First-principles data

* α-FeSi<sub>2</sub>/GaN(0001) stack: r²SCAN with HSE06 band edges (remark: this method failed its lab check) electron Schottky barrier 0.75 eV, hole Schottky barrier 2.40 eV
* YSi/Si(001) stack, with interfacial Se: r²SCAN with HSE06 band edges (remark: this method failed its lab check) electron Schottky barrier 0.40 eV, hole Schottky barrier 0.72 eV
* YIr<sub>2</sub>/GaN(000-1) stack: r²SCAN with HSE06 band edges (remark: this method failed its lab check) electron Schottky barrier 0.20 eV, hole Schottky barrier 2.95 eV
* hexagonal CuScO<sub>2</sub>(11-22) with a hexagonal TaB<sub>2</sub>(0001) overlayer: r²SCAN+rVV10 with HSE06 band edges (remark: this method failed a lab check: a barrier's change between two metals on one substrate) electron Schottky barrier 1.54 eV, hole Schottky barrier 2.11 eV